Within rev-vdW-DF2, orthorhombic Cd2HgS3 (space group Cmc2_1) is found to have a formation energy of -0.57 eV/atom.

Within DFT-LDA, α-germanium(II) selenide (space group Pnma) is found to have a formation energy of -0.20 eV/atom. When it is measured, the formation enthalpy is -50.3 kJ/mol (298.15 K).

Within PET-OMat-S (machine-learned potential), trigonal ordered In0.5Al0.5As (space group P3m1) is found to have a formation energy of -0.33 eV/atom.

orthorhombic InAl2N3 (space group Cmc2_1) was studied in PET-OMAD-S+D3(BJ) (machine-learned potential), where its formation energy equals -1.00 eV/atom.

triclinic SnCSi4 (space group P1) was studied in r2SCAN meta-GGA (remark: doubtful: it includes the strain energy of another functional's geometry), where its formation energy equals 0.22 eV/atom.

monoclinic Ga4SeS2Te3 (space group Cm) was studied in DFT-LDA (remark: doubtful: it includes the strain energy of another functional's geometry), where its formation energy equals -0.24 eV/atom.

rhombohedral Cd2TiSnO6 (space group R3) was studied in r2SCAN meta-GGA (remark: doubtful: it includes the strain energy of another functional's geometry), where its formation energy equals -2.09 eV/atom.

Within r2SCAN meta-GGA, Ga4PN3 (space group P-43m) is found to have a formation energy of -0.39 eV/atom.

3R-tantalum disulphide was studied in MACE-MPA-0 (machine-learned potential) (remark: doubtful: it includes the strain energy of another functional's geometry), where its formation energy equals -1.04 eV/atom. Experiment gives TaS2 (phase not stated) a formation enthalpy of -354 kJ/mol (298.15 K).

Within PET-MAD-S 1.6 (machine-learned potential), tetragonal CaGaN (space group P4/nmm) is found to have a formation energy of -0.86 eV/atom.

hexagonal titanium monosulphide (TiS) (space group P-6m2) was studied in DFT-LDA, where its formation energy equals -1.77 eV/atom. Experimentally, TiS (NiAs type, P63/mmc) has a formation enthalpy of -271.96 kJ/mol (298 K).

rhombohedral PbSiGe2 (space group R3m) was studied in RPBE (remark: doubtful: it includes the strain energy of another functional's geometry), where its formation energy equals 0.24 eV/atom.

tetragonal Li2KAgF4 (space group I-4) was studied in PET-MAD-S 1.6 (machine-learned potential), where its formation energy equals -2.56 eV/atom.

trigonal Ti4S4TeSe3 (space group P3m1) was studied in PBE+D3(BJ), where its formation energy equals -1.23 eV/atom.

A sheet of SnTe5 was studied in GGA-PBE, where its formation energy equals 0.08 eV/atom.

Within r2SCAN meta-GGA, cubic Rb2KAsCl6 (space group Fm-3m) is found to have a formation energy of -1.65 eV/atom.

tetragonal Mn2AgAl (space group P4/mmm) was studied in revTPSS (remark: not the ground state; doubtful: it includes the strain energy of another functional's geometry), where its formation energy equals 0.08 eV/atom.

KCoNiIn9 (space group P-6m2) was studied in GGA-PBEsol, where its formation energy equals -0.12 eV/atom.

Within GGA-PBE, tetragonal ZrSn3O8 (space group I-42m) is found to have a formation energy of -1.94 eV/atom.

Within GGA-PBEsol, Ba2BiNbO6 (space group I4/m) is found to have a formation energy of -2.60 eV/atom.

Within PET-MAD-S 1.6 (machine-learned potential), TiWN (space group P3m1) is found to have a formation energy of -0.86 eV/atom.

Within r2SCAN meta-GGA, WRuSi (space group P-62m) (remark: doubtful: it includes the strain energy of another functional's geometry) is found to have a formation energy of -0.22 eV/atom.

Within PET-MAD-S 1.6 (machine-learned potential), trigonal Ga2AlP2As (space group P3m1) is found to have a formation energy of -0.56 eV/atom.

Within GGA-PBE, TiTaNbC3 (space group I4mm) is found to have a formation energy of -0.76 eV/atom.